{"formula": "La4NBrCl4", "sg": "C2/m", "xc": "r2SCAN+rVV10", "La 5d partial density of states at the Fermi level per eV per La atom": 0.16, "La 4f partial density of states at the Fermi level per eV per La atom": 0.022, "N 2p partial density of states at the Fermi level per eV per N atom": 0.004, "Br 4p partial density of states at the Fermi level per eV per Br atom": 0.007, "Cl 3p partial density of states at the Fermi level per eV per Cl atom": 0.004}
{"formula": "rhombohedral Sr6CdHf(BO3)6", "sg": "R-3", "xc": "DFT (r2SCAN)", "electric field gradient Vzz at Hf [×10²¹ V/m²]": 7.58, "EFG asymmetry parameter η at the Hf site": 0.00, "abs(CQ) for Hf [MHz]": 618, "max. NQR freq. (Hf) [MHz]": 132, "electric field gradient Vzz at B [×10²¹ V/m²]": 2.68, "EFG asymmetry parameter η at the B site": 0.34}
{"formula": "cubic Rb2LiUBr6", "sg": "Fm-3m", "xc": "r2SCAN+U", "magnetization [T]": 0.10}
{"formula": "monoclinic Rb2Np2TiS6", "sg": "C2/m", "xc": "hybrid DFT (HSE06)", "calculated E_gap [eV]": 0.4}
{"formula": "monoclinic Ag3PtRh3O8", "sg": "C2/m", "xc": "r2SCAN + SOC", "valence-band spin splitting [meV]": 0.00, "α (VB spin splitting) [eV Å]": 0.00, "spin splitting ΔCB [meV]": 0.00, "SOC-induced spin-splitting parameter α (conduction band) [eV Å]": 0.00}
{"formula": "triclinic Cu3ZnF8", "sg": "P1", "xc": "DFT (r2SCAN)", "energy above the hull (EAH) [meV atom⁻¹]": 76, "cohesion energy [eV atom⁻¹]": 3.63, "density [g/cm³]": 4.60}
{"formula": "rhombohedral Bi3AsTe3S3", "sg": "R3m", "xc": "r2SCAN+rVV10", "hole effective mass in the ab plane [mₑ]": 0.41, "effective mass of holes in the c direction [mₑ]": 1.4}
{"formula": "In4Se3S", "sg": "P63mc", "xc": "r2SCAN+rVV10 shifted to the HSE06 gap", "long-wavelength refractive index": 2.70, "high-frequency dielectric constant": 7.30, "n at 589 nm": 2.93, "Δn (long-wavelength limit)": 0.169, "Δn at 589 nm": 0.113, "direct absorption onset at α = 1 μm⁻¹ [eV]": 1.36}
{"formula": "monoclinic Ni3Pd2Pt3", "sg": "C2/m", "xc": "DFT (r2SCAN)", "minimum Ni–Pt interatomic distance [angstrom]": 2.65, "smallest palladium–palladium separation d_min [angstrom]": 2.67}
{"formula": "BiAlO3", "sg": "P4mm", "xc": "DFT (r2SCAN)", "density [g/cm³]": 7.98, "measured": "BiAlO3 (perovskite, R3c): density 8.201 g/cm³ (from unit-cell volume)"}
{"formula": "rhombohedral Th2Fe7", "sg": "R-3m", "xc": "DFT (r2SCAN)", "remark": "metallic, and in good metals electrons carry most of the heat", "bulk-to-shear modulus ratio": 2.19, "speed of sound (longitudinal) [km s⁻¹]": 4.35, "shear wave velocity [km s⁻¹]": 2.31, "average elastic wave velocity vm [km s⁻¹]": 2.59, "ΘD [K]": 306, "minimum phonon thermal conductivity [W m-1 K-1]": 0.79}
{"formula": "monoclinic TlSbSiSe4", "sg": "P2_1/m", "xc": "r2SCAN+rVV10", "V/N [Å³/atom]": 28}